Calculated properties

an N-vacancy defect near the interface of pseudomorphically strained Al₀.₂₅Ga₀.₇₅N on GaN(0001) (0.9 Å into the GaN from interface 2, the N face, (000-1), of GaN against Al0.25Ga0.75N, at a site bonded to 1 Al + 3 Ga) was studied in DFT (r2SCAN) (remark: one site in one model; the same calculation in HSE06 missed its lab check), where its defect effective U parameter centered on charge state +2 equals -0.13 eV, its defect effective U parameter centered on charge state +1 equals 2.61 eV and its defect effective U parameter centered on charge state 0 equals 0.25 eV.

Within hybrid DFT (HSE06), LaNiGa (P2₁/c) (r2SCAN structure, axes a < b < c) is found to have a resistivity times electron mean free path (same λ for all states, from the directional mean of the conductivity) of 34.1 ×10⁻¹⁶ Ω m².

A Cl atom (bonded to Ti) of intact adsorbed TiCl4 on bare α-Al2O3(0001) (coverage 0.73 per nm²) was studied in PBEsol ΔSCF on r²SCAN+rVV10 geometries (remark: not checked against measurements; partly dissociated, with a bond stretched by over 18%), where its Cl 2p3/2 BE shift (reference: Cl attached to Ti in TiCl₄ vapor) equals -2.62 eV.

the reactant complex of the gas-phase oxidative addition Mo(CH2CHCH2)Cp(CO) + H2O → MoH(CH2CHCH2)Cp(OH)(CO) (singlet) was studied in ωB97X-D3(BJ), where its O–H separation for the bond that undergoes scission in the reaction equals 0.97 angstrom, its O-H Mayer bond order (bond broken by the reaction) equals 0.95, its separation of the molybdenum and oxygen atoms between which the reaction forms a bond equals 2.30 angstrom, its Mayer bond order of the Mo–O bond formed in the reaction equals 0.33, its separation of the molybdenum and hydrogen atoms between which the reaction forms a bond equals 2.75 angstrom and its Mayer bond order of the Mo–H bond formed in the reaction equals 0.03.

Within HSE06 (partly with r²SCAN force constants) + T-matrix and Boltzmann transport, a magnesium interstitial in 2H-aluminium nitride (charge +2, no free-carrier scattering, 1e20 defects/cm³, 300 K, relaxation-time approximation) (remark: the same calculation in r2SCAN missed its lab check on dopants that give free carriers; the defect's scattering is probably a little low) is found to have a phonon frequency at 50% cumulative lattice thermal conductivity of 3.3 THz and a cutoff phonon mean free path for 50% accumulation of κ_lat of 640 nm.

Within transition-state theory on r²SCAN+rVV10, the reaction O-H* + Hf(NMe2)4 → O-Hf(NMe2)3* + HNMe2 (Hf(NMe2)4 = tetrakis(dimethylamido)hafnium) at a full inhibitor layer of pyrrole (bound by pyrrole + OH* → C4H4N* + H2O; 3.3 per nm²) on a-HfO₂ (6.7 OH/nm²) (1.19 nm² cell, gas at 10 Pa) (remark: not checked against measurements; an unconfirmed saddle; one patch of a glass that a learned potential made; with estimated vibrations) is found to have an Arrhenius activation energy for reaction from the adsorbed state (250 °C) of 0.93 eV, a lg(A/s⁻¹) for the forward reaction of the adsorbed reactant, T = 250 °C of 7.7, a log10 of the surface reaction rate constant relative to the adsorbed state, k in s⁻¹, T = 250 °C of -1.2, a log10 of the back-reaction rate constant in s⁻¹ at 250 °C of 10.8 and a log10 of the reaction probability at 250 °C of -12.0.

An O atom (bonded to Ru, and to Ga of the surface) of intact adsorbed RuO4 on bare non-crystalline InGaZnO₄ (coverage 0.86 per nm²) was studied in r²SCAN ΔSCF on r²SCAN+rVV10 geometries (remark: its lab check passed, but had no case like this; one small patch, and a learned potential made the glass; less sure, as electrons probably drifted into a level that the hole pulls down), where its O 1s core-electron binding energy (CEBE) from the adsorbate-free substrate's vacuum level on a scale anchored to one measured line equals 536.36 eV, its O 1s BE shift from the substrate signal equals 0.32 eV and its ΔBE_final(O 1s) vs. substrate peak equals -1.49 eV.

Within CCSD(T)//ωB97X-D3(BJ), electron ionization of gaseous WS with loss of a neutral sulfur atom to leave W⁺ + 2e⁻ (remark: not checked against measurements; a large triples correction; a ground state's spin is unsure) is found to have a thermodynamic threshold energy at 0 K of 12.78 eV.